DFT results

Q: What does PET-MAD-S 1.6 (machine-learned potential) give for InKC$_{2}$O$_{6}$ (R$\bar{3}$, rhombohedral) ((0001) in-plane biaxial strain of +1.6%)?
A: The strain energy is 2.348 meV per atom and the mean in-plane stress σ$_{∥}$ (positive = tensile) is 1.779 GPa.

Task: estimate the PET-MAD-S 1.6 (machine-learned potential) result for Ruddlesden-Popper barium orthostannate (I4/mmm, tetragonal) (+3% strain applied along the [100] axis).
Answer: strain energy 6.918 meV per atom and uniaxial normal stress (compression negative) 4.315 GPa

Q: What does GGA-PBEsol give for CdZnSSe (R3m) (-3% uniaxial strain along [0001])?
A: The strain energy is 5.954 meV per atom and the uniaxial normal stress (compression negative) is -2.542 GPa.

Q: What does GFN1-xTB (tight binding) give for Al$_{3}$P$_{2}$As (P3m1, trigonal) (+0.75% strain applied along the [1$\bar{1}$00] axis)?
A: The strain energy is 0.348 meV per atom and the uniaxial normal stress (compression negative) is 0.693 GPa.